Calculated properties

Calculations on an In atom (bonded to 4 O; to 5 O without the defect; 3.97 Å from the defect) at an O vacancy holding two H (charge +2; as one H on metal and a hydroxyl; the missing O was bonded to 2 Ga and 1 Zn; nearest metals Ga at 1.8 Å, Zn at 1.9 Å, Ga at 2.4 Å, In at 2.8 Å and Zn at 3.6 Å) in a-InGaZnO₄ cooled at a rate of 270 × 10¹² K/s with r²SCAN (remark: such values missed their lab check, which had only other elements; a learned potential made the glass; includes a lasting rearrangement of the glass) yield a quadrupole coupling constant C_Q of ¹¹⁵In of -276 MHz and an EFG asymmetry parameter η of 0.81.

Calculations on the AbA-CaC stacking configuration of an R-type WS₂-on-MoS₂ bilayer (sites lettered from the bottom, anions in capitals, strained to a common lattice, in an applied vertical field D/ε0, positive upward, atoms held fixed, steps are vacuum above minus below, without the applied field's own drop) with r2SCAN+rVV10 (remark: not checked against measurements) yield a potential step ΔV under a vertical field of -2 V/nm of -1954.4 mV, a potential step ΔV under a vertical field of -1 V/nm of -934.5 mV, a potential step ΔV under a vertical field of -0.4 V/nm of -322.5 mV, a potential step ΔV under a vertical field of 0 V/nm of 85.5 mV, a potential step ΔV under a vertical field of 0.4 V/nm of 493.4 mV and a potential step ΔV under a vertical field of 1 V/nm of 1105.7 mV.

Calculations on Ge-doped m-Hf₀.₂₅Zr₀.₇₅O₂ (P21/c), 6.25 cat% Ge (no applied stress, one SQS realization with cell contents Zr₂₃Hf₇Ge₂O₆₄) with HSE (remark: not checked against measurements) yield a ⟨ε∞⟩ of 4.43.

With HSE06 (partly with r2SCAN force constants) + T-matrix and Boltzmann transport, we obtain for Co on Al's site in alpha-Al2O3 (space group R-3c) (neutral, 1e20 defects/cm³, averaged over directions) (remark: the same calculation in r2SCAN missed its lab check) a κL at 200 K of 64.7 W/(m K), a κL at 400 K of 24.5 W/(m K) and a κL at 600 K of 15.8 W/(m K).

Calculations on the electron-induced heterolytic dissociation RuF(CO)₂ → RuF(CO)⁻ + CO⁺ in the gas phase with r2SCAN-D4//ωB97X-D3(BJ) (remark: not checked against measurements) yield an Eth (thermochemical, 0 K) of 14.14 eV.

With ωB97M(2)//PBE0-D3(BJ), we obtain for the gas-phase reaction TiEt(NMe2)3 → Ti(NMe2)3 + Et a bond-breaking enthalpy at 298 K of 259.8 kJ/mol.

Calculations on atomic H on the ferromagnetic Ni(111) surface (H at 2.1 at./nm², strongest binding site) with BEEF-vdW on rescaled rev-vdW-DF2 geometries (remark: the same calculation in rev-vdW-DF2 missed its lab check on pure metals) yield a reaction energy for 1/2 H₂(g) → H(ads) (negative means exothermic) of -0.33 eV.

Calculations on the gas-phase reaction GaMe2(SH) → GaMe2 + SH with PBE0-D3(BJ) (remark: not checked against measurements) yield a bond-breaking enthalpy at 298 K of 369.3 kJ/mol and an entropy change of the reaction at 298 K and 1 bar of 144 J/(mol K).

With PBE0-D3(BJ)/SMD//B3LYP-D4, we obtain for the aqueous oxidation of the Si-Si bond of SiH2(OH)-Si(SiH3)(GeH3)2 (a cluster model of SiGe) by peracetic acid (3 further explicit waters, etchant at 1 mol/L, an alternative to the lowest path found, one-step oxidation) (remark: this method missed its lab check) a maximum Gibbs energy rise from the reactants or any minimum to a later transition state at 25 °C of 81.0 kJ/mol.

With ωB97M-V/SMD//B3LYP-D4, we obtain for the aqueous HBr + Sn(OH)₂(CH₃)(OSn(OH)₂(CH₃)) reaction that gives SnBr(OH)₂(CH₃) + Sn(OH)₃(CH₃) (1 mol dm⁻³ in pure water, undissociated forms, no explicit solvent) (remark: checked against only a few measurements) a Gibbs free energy change for the reaction at 25 °C of -83.9 kJ/mol and an electronic reaction energy of -66.3 kJ/mol.

Calculations on an O atom (bonded to 3 Ga; 3.59 Å from the defect) at an O vacancy holding one H (charge +1; as H on metal; the missing O was bonded to 3 Ga; nearest metals Ga at 1.8 Å, Ga at 2.0 Å, Ga at 2.0 Å, Zn at 3.2 Å and Ga at 3.4 Å) in amorphous Ga-Zn oxide (Ga:Zn = 5:1) with HSE06 on r2SCAN geometries (remark: such values missed their lab check; a learned potential made the glass; includes a lasting rearrangement of the glass) yield a C_Q(¹⁷O) of -3.92 MHz.

Calculations on gaseous FeCl3 with PBE0-D3(BJ) yield a Fe-Cl bond length (central atom to ligand) of 2.123 Å, an intrinsic atomic orbital (IAO) charge of the central Fe atom of 1.53 e and an atoms-in-molecules (AIM) charge of the central Fe atom of 1.57 e.